{"formula": "bare Ru(0001) slab", "case": "Hf atom (bonded to 4 O, and to Ru of the surface) of intact adsorbed Hf(OMe)4, adsorbed at an areal density of 0.99/nm²", "xc": "r2SCAN ΔSCF on r2SCAN+rVV10 geometries", "remark": "its lab check passed, but had no case like this; its calibration, in a metal, may not carry over; less sure for a transition metal in a compound", "Hf 4f7/2 BE (vs. EF, one-point calibration to experiment) [eV]": 15.22}
{"formula": "gaseous hafnium tetrachloride (HfCl4)", "case": "Hf atom (bonded to 4 Cl), free molecule", "xc": "RPBE ΔSCF on r2SCAN+rVV10 geometries", "remark": "its lab check passed, but lacked some of these elements; its calibration, in a metal, may not carry over; less sure for a transition metal in a compound", "Hf 4f7/2 core-electron binding energy (CEBE) relative to vacuum after calibration to a single measured line [eV]": 23.91}